{"compound": "CdMg2O4Zn", "space_group": "R-3m", "method": "RPBE", "remark": "doubtful", "hole eff. mass (directional harmonic avg.) [m_e]": 1.171}